Calculated properties

Within DFT (r2SCAN), InGaPAs (space group P3m1) is found to have a mass density of 4.972 g/cm³, an average nearest-neighbor distance ⟨dNN⟩ of 2.437 angstrom, a lattice parameter a of 4.080 angstrom, a cell length c of 6.729 angstrom and a mean distance between the gallium site and the 4 closest atoms of 2.459 angstrom. Within DFT (r2SCAN), Mo2PtCo (space group Pmm2) is found to have a mass density of 13.22 g/cm³, an average nearest-neighbor distance ⟨dNN⟩ of 2.671 angstrom, a lattice parameter a of 2.683 angstrom, a unit-cell parameter b of 4.347 angstrom, a cell length c of 4.804 angstrom and a mean distance between the cobalt site and the 12 closest atoms of 2.699 angstrom. Within DFT (r2SCAN), KYS2 (space group P-3m1) is found to have a mass density of 3.035 g/cm³, an average nearest-neighbor distance ⟨dNN⟩ of 2.883 angstrom, a lattice parameter a of 4.008 angstrom, a cell length c of 7.555 angstrom and a mean distance between the yttrium site and the 6 closest atoms of 2.766 angstrom. Rb2HfIBr5 (space group I4mm) was studied in DFT (r2SCAN), where its mass density equals 4.446 g/cm³, its average nearest-neighbor distance ⟨dNN⟩ equals 2.911 angstrom, its lattice parameter a equals 7.674 angstrom, its cell length c equals 11.11 angstrom and its average I-site bond length (first coordination sphere) equals 2.872 angstrom. MnPd7 (space group Fm-3m) was studied in DFT (r2SCAN) (remark: not the ground state), where its mass density equals 11.12 g/cm³, its average nearest-neighbor distance ⟨dNN⟩ equals 2.764 angstrom, its lattice parameter a equals 7.817 angstrom and its mean distance between the palladium site and the 12 closest atoms equals 2.764 angstrom. Within DFT (r2SCAN), Lu3Zr (space group Pm-3m) is found to have a mass density of 9.472 g/cm³, an average nearest-neighbor distance ⟨dNN⟩ of 3.368 angstrom, a lattice parameter a of 4.762 angstrom and a mean distance between the lutetium site and the 12 closest atoms of 3.368 angstrom. Within DFT (r2SCAN), Fr2KScI6 (space group Fm-3m) is found to have a mass density of 4.444 g/cm³, an average nearest-neighbor distance ⟨dNN⟩ of 3.235 angstrom, a lattice parameter a of 12.45 angstrom and a mean distance between the scandium site and the 6 closest atoms of 2.885 angstrom. Within DFT (r2SCAN), K2CdThTe2S2 (space group P2/m) is found to have a mass density of 4.769 g/cm³, an average nearest-neighbor distance ⟨dNN⟩ of 2.990 angstrom, a lattice parameter a of 7.836 angstrom, a unit-cell parameter b of 4.255 angstrom, a cell length c of 8.254 angstrom and a cell angle beta (conventional cell) of 110.2 deg.